{"formula": "(111)-oriented germanium in which every top surface atom carries one H atom", "case": "etch step (*Ge)SiH2F → *GeF + SiH2(g) (SiH2 leaving), supercell cross-section 1.25 nm²", "xc": "r2SCAN+rVV10", "remark": "other bonds change too", "ZPE correction to ΔE to the separated products [eV]": -0.18}